Computed values

monoclinic F5FeLi2 (space group No. 15); r2SCAN+U; ΔHf: -2.91 eV atom⁻¹
trigonal BaO6SnTe (space group No. 149); DFT-r2SCAN; ΔHf: -1.96 eV atom⁻¹